DFT results

(2×1)-reconstructed Si(100) surface with each dimer atom capped by one F, F atom (in C5H2F6O2; bonded to C; F-C 1.34 Å; one of 3 alike) of reacted hexafluoroacetylacetone (enol) (inserted into a surface Si-Si bond), adsorption density 0.85 nm⁻² by HSE06 ΔSCF on r²SCAN+rVV10 geometries (remark: its lab check passed, but had no case like this; other products may be lower) => F 1s core-level binding energy (CLBE, from the surface's pre-adsorption vacuum level, aligned to one measured peak) 693.13 eV
OH-terminated m-HfO2(-111) (terminal OH: 2.3 nm⁻², bridging OH: 2.3 nm⁻²), F atom (bonded to Hf of the surface; accepting an H bond from O) of reacted SiMe3F (split into C3H9Si (on O) and F (on Hf)), adsorption density 0.76 nm⁻² by r²SCAN ΔSCF on r²SCAN+rVV10 geometries (remark: its lab check passed, but had no case like this; other products may be lower) => F 1s core-level binding energy (CLBE, from the surface's pre-adsorption vacuum level, aligned to one measured peak) 689.25 eV
(0001) face of beta-Si3N4 bearing 6.0 OH and 6.0 NH species per square nanometre, F atom (bonded to B; accepting an H bond from N; one of 2 alike) of intact adsorbed BF3, adsorption density 0.67 nm⁻² by HSE06 ΔSCF on r²SCAN+rVV10 geometries (remark: its lab check passed, but had no case like this; the surface is metastable, as it has a lower form; a bond of the surface opens) => F 1s core-level binding energy (CLBE, from the surface's pre-adsorption vacuum level, aligned to one measured peak) 690.58 eV
Cl/Si0.5Ge0.5(100)-(2×1) with two Cl per dimer, one on each atom, F atom (bonded to Si of the surface; F-surface Si 1.61 Å) of reacted F2 (split into 2 × F (on Si)), adsorption density 0.82 nm⁻² by r²SCAN ΔSCF on r²SCAN+rVV10 geometries (remark: one random arrangement of the alloy; other products may be lower) => F 1s core-level binding energy (CLBE, from the surface's pre-adsorption vacuum level, aligned to one measured peak) 691.19 eV
bare alpha-Al2O3 (0001), F atom (bonded to Ta, and to Al of the surface; one of 3 alike) of intact adsorbed TaF5, adsorption density 0.73 nm⁻² by HSE06 ΔSCF on r²SCAN+rVV10 geometries (remark: its lab check passed, but had no case like this) => F 1s core-level binding energy (CLBE, from the surface's pre-adsorption vacuum level, aligned to one measured peak) 691.32 eV
amorphous SiO2 bearing 2.1 trimethylsiloxy (OSiMe3) groups and 2.1 OH per nm², F atom (bonded to Hf; one of 4 alike) of intact adsorbed HfF4, adsorption density 0.69 nm⁻² by r²SCAN ΔSCF on r²SCAN+rVV10 geometries (remark: its lab check passed, but had no case like this; one small patch, and a learned potential made the glass; the surface is metastable, as it has a lower form) => F 1s core-level binding energy (CLBE, from the surface's pre-adsorption vacuum level, aligned to one measured peak) 689.59 eV
pristine Al(111), F atom (in F5W; bonded to W, and to Al of the surface; one of 3 alike) of the adsorbed product of the step WF6 → WF5* + F*, adsorption density 0.91 nm⁻² by RPBE ΔSCF on r²SCAN+rVV10 geometries (remark: its lab check passed, but had no case like this; the product may have lower forms) => F 1s core-level binding energy relative to EF (calibrated against one experimental peak) 685.35 eV
bare GaAs(110), F atom (bonded to B; F-B 1.34 Å) of intact adsorbed BF3, coverage 0.74 per nm² by HSE06 ΔSCF on r²SCAN+rVV10 geometries (remark: its lab check passed, but had no case like this) => F 1s core-level binding energy (CLBE, from the surface's pre-adsorption vacuum level, aligned to one measured peak) 690.90 eV
(0001) surface of AlN with three fluorine atoms for every four outermost aluminum atoms, surface F atom (bonded to Al; 0.1 Å below the adsorbate-free surface's top heavy atom; F-Al 1.66 Å; one of 3 alike) beside intact adsorbed SiMe3Cl, adsorption density 1.00 nm⁻² by PBEsol ΔSCF on r²SCAN+rVV10 geometries (remark: its lab check passed, but had no case like this; the slab has an unscreened polarization field; the slab's own field lowers the top's lines by roughly 0.55 eV against the substrate's; at best metastable, as a reacted form is lower; a bond of the surface opens) => F 1s core-level binding energy (CLBE, from the surface's pre-adsorption vacuum level, aligned to one measured peak) 690.18 eV
HfO2/SiO2 on Si0.5Ge0.5(001) pseudomorphically strained to Si, added F atom (bonded to 1 Si at 1.60 Å; 0.4 Å into the amorphous SiO2 from the Si0.5Ge0.5/SiO2 interface at the channel's upper face) at a Si dangling bond (backed by one Ge, one O and one Si) with added F (charge 0; 0.2 Å into the Si0.5Ge0.5 from the Si0.5Ge0.5/SiO2 interface at the channel's upper face) in a stack by HSE06 ΔSCF (remark: atoms' shifts narrowly missed their lab check; one small model of the interface; the alloy is an ordered stand-in) => F 1s BE referenced to the Si0.5Ge0.5 VBM (calibrated to a single experimental peak) 685.64 eV
hydroxylated hexagonal La2O3(0001), with 10.0 OH per nm², F atom (bonded to Mo, and to 2 La of the surface) of intact adsorbed MoF6, coverage 0.83 per nm² by r²SCAN ΔSCF on r²SCAN+rVV10 geometries (remark: its lab check passed, but had no case like this; one of several forms of this termination; the surface is metastable, as it has a lower form; a bond of the surface opens; a little less sure, as it converged slowly) => F 1s core-level binding energy (CLBE, from the surface's pre-adsorption vacuum level, aligned to one measured peak) 688.19 eV